First-principles data

Calculations on the (10-10) surface of Y3CuGa2Al3 (P-62m) (6.0 Å film) with HSE06 yield a density of states N(E) averaged over approximately EF ± 0.2 eV of 0.635 states/eV per atom.
Calculations on Ti2Ru6C (Fm-3m, No. 225) with PBEsol yield a ΔEf of -0.28 eV/atom.
Calculations on a thin (001)-oriented layer of Ba3Ag2Sn2 (about 8 Å thick (on the ordered crystal's own axes), with In for the outermost Sn) with r2SCAN yield a density of states N(E) averaged over approximately EF ± 0.2 eV of 1.089 states/eV per atom.
Calculations on BeHgS2 (Pmn21, No. 31) with PBEsol yield a compression modulus of 72 GPa.